Calculated properties

Task: estimate the HSE06 with spin-orbit coupling result for rhombohedral SrSn2Sb2 in R-3m.
Answer: HSE06+SOC band gap 0.00 eV, E_inv (HSE06, negative for inverted bands) -0.04 eV and topological bandgap E_g,topo (HSE06) 0.00 eV

Task: estimate the r2SCAN, harmonic result for monoclinic Mg2Pt3O8 in C2/m.
Answer: softest optical mode frequency at the Γ point (r2SCAN, negative for an unstable mode) 149 cm^-1, r2SCAN frequency of the highest-lying Γ phonon before the LO-TO correction 694 cm^-1, lowest r2SCAN vibrational frequency among modes that double the unit cell (negative for an imaginary mode) 44 cm^-1, softest unstable phonon frequency calculated with the r2SCAN functional (negative, or 0 if there is none) 0 cm^-1, highest r2SCAN phonon frequency 722 cm^-1 and mean vibrational frequency from the r²SCAN functional 402 cm^-1

In the lab, VO2 (P21/c) shows a formation enthalpy of -714.1 kJ/mol (298 K).
Q: What does r2SCAN give for tetragonal VO2 in I4/m?
A: The E_f is -2.57 eV atom⁻¹.

Q: What does HSE06 give for KOsO3 in R-3?
A: The computed bandgap energy is 2.10 eV.